| Crystal | Symmetry | Case | Functional | Remark | Result | experimental value |
|---|---|---|---|---|---|---|
| ordered MgHf0.5Zr0.5Pt2 | P4/mmm, #123 | - | PBEsol | - | bulk modulus 169 GPa | - |
| KSbO2 | C2/c | - | r2SCAN | - | volume 19 Å³ per atom | - |
| beta-HfMo2O8 | C2/c | -1% biaxial strain in the (001) plane | PET-MAD-S 1.6 (machine-learned potential) | without LO-TO splitting | highest zone-center phonon frequency 980 cm⁻¹ | - |
| Ti2Co | I4/mcm, #140 | - | SCAN+rVV10 | - | density of states within about 0.2 eV of the Fermi level 1.158 states/eV per atom | - |
| Fe9Zn2Cd | Cmmm, #65 | - | r2SCAN | doubtful: it includes the strain energy of another functional's geometry | formation energy 0.3 eV per atom | - |
| Si2Ge3C | Imm2, #44 | - | TPSS | - | density of states within about 0.2 eV of the Fermi level 0.039 states/eV per atom | - |
| BiSbTe3 | Pmn2_1, #31 | - | rVV10 | - | mean electron effective mass 0.10 electron masses | - |
| L12 Fe3Ga | - | - | HSEsol | - | net magnetic moment 2.0 μB per atom | - |
| FrK3F4 | Cmmm, #65 | - | HISS+SOC | - | bulk modulus 29 GPa | - |
| HfSe | F-43m, #216 | - | r2SCAN | - | volume 26 Å³ per atom | - |
| hexagonal Ni3Sn | - | - | r2SCAN | without LO-TO splitting | highest zone-center phonon frequency 270 cm⁻¹ | - |
| TiAl3-type NbGa3 | - | +1.6% uniaxial strain along [001] | r2SCAN | - | lowest optical phonon at the zone centre (negative if imaginary) 77.91 cm⁻¹ | - |
| Ca4NBiTe | Cmcm | - | r2SCAN | - | mean electron effective mass 0.31 electron masses | - |
| Y2MnRe3Al4C2 | Fmmm, #69 | - | HSE06 | doubtful | density of states within about 0.4 eV of the Fermi level 0.282 states/eV per atom; spin polarisation near the Fermi level 3.05 %; largest spin moment on one atom 3.200 μB | - |
| ordered Cd0.75Hg0.25Se | R3m, #160 | - | HSE06 | without LO-TO splitting | highest zone-center phonon frequency 194 cm⁻¹ | - |
| AgCu | P4/mmm, #123 | - | PBEsol | - | volume 14 Å³ per atom | - |
| RbAuTeSe2 | C2/c, #15 | - | r2SCAN | - | mean electron effective mass 0.43 electron masses | - |
| TiAs2O6F2 | P-3m1, #164 | - | r²SCAN+D3(BJ) | - | formation energy -2.0 eV per atom | - |
| ordered Mg0.5Zn0.5O | P3m1, #156 | +1% biaxial strain in the (0001) plane | r2SCAN | - | energy relative to the unstrained cell 1.476 meV/atom; mean in-plane stress, positive in tension 1.964 GPa | - |
| LaRhF6 | R-3 | - | PBEsol | - | bulk modulus 4 GPa | - |
| WPd2 | Immm | - | r²SCAN+rVV10+SOC | - | density of states within about 0.2 eV of the Fermi level 0.528 states/eV per atom; mean Fermi velocity 5.203 10⁵ m/s | - |
| BaLi4As2 | R-3m | - | HSE06 | - | lowest optical phonon at the zone centre (negative if imaginary) 77.97 cm⁻¹ | - |
| CuIn2AsSe2 | I-4m2, #119 | - | PET-OMat-S+D3(BJ) (machine-learned potential) | - | formation energy -0.3 eV per atom | - |
| Ba2LuAgO4 | P4/mmm | - | HSE06 | doubtful: two programs disagree under PBEsol | lowest optical phonon at the zone centre (negative if imaginary) 11.28 cm⁻¹ | - |
| YSc2InN4 | P4/mmm, #123 | - | r2SCAN | - | mean electron effective mass 0.13 electron masses | - |
| Pb3SeTe2 | Immm | +2% biaxial strain in the (001) plane, other dimensions held | LC-ωPBE | - | computed smallest direct gap 4.479 eV | - |
| TaSe2 | R-3m, #166 | - | rev-vdW-DF2 | - | density of states within about 0.2 eV of the Fermi level 0.561 states/eV per atom; mean Fermi velocity 4.809 10⁵ m/s | - |
| 2H-CuAlO2 | P63/mmc | at 12 GPa | PBEsol | - | lowest optical phonon at the zone centre (negative if imaginary) 64.81 cm⁻¹; mean lattice thermal conductivity at 300 K 87.33 W/(m K); lattice thermal conductivity across the c axis at 300 K 84.36 W/(m K); lattice thermal conductivity along the c axis at 300 K 93.28 W/(m K); mean lattice thermal conductivity at 300 K with a single isotope of each element 88.84 W/(m K) | CuAlO2 (delafossite, R-3m) at ambient pressure: thermal conductivity 3.5 W/(m K) (298 K), thermal conductivity 3.5 W/(m K) (298 K, bulk material) |
| Ni9GaGe2 | P-3m1 | - | r2SCAN | - | density 9.316 g/cm³; mean distance to the nearest neighbour 2.493 Å; lattice constant a 5.000 Å; lattice constant c 6.119 Å; mean distance from Ge to its 12 nearest neighbours 2.499 Å; mean distance from Ga to its 12 nearest neighbours 2.501 Å | - |
| ordered Si0.5Ge0.5 | Imm2, #44 | -2.4% biaxial strain in the (001) plane | PET-OMat-S (machine-learned potential) | - | energy relative to the unstrained cell 11.51 meV/atom; mean in-plane stress, positive in tension -3.375 GPa | - |
| AlGaSnI6 | R3, #146 | - | HSE06+D3 | - | computed band gap 2.9 eV | - |
| Ba2AgCu | R3m, #160 | - | LDA | - | density of states within about 0.2 eV of the Fermi level 0.523 states/eV per atom; mean Fermi velocity 4.487 10⁵ m/s; elastic constant C11 53.90 GPa; elastic constant C12 27.18 GPa; elastic constant C13 13.96 GPa; elastic constant C33 29.87 GPa | - |